Computed values

Y3PtZn3Si2, (10-10) film, about 12 Å thick (on the ordered crystal's own axes), with La for the outermost Y
functional: HSE06
work function: 2.54 eV

PdSe, (11-20) film, about 11 Å thick, with S for the outermost Se
functional: r2SCAN
work function: 5.53 eV

MoTa in I4/mmm
functional: BEEF-vdW
electronic density of states near the Fermi level (within about 0.2 eV): 0.604 states/eV per atom

Al$_{2}$RuSc$_{3}$ in P4/mmm, neutral scandium-on-ruthenium antisite defect, 24-atom host supercell
functional: HSE03
electronic density of states near the Fermi level (within about 0.4 eV): 0.358 states/eV per atom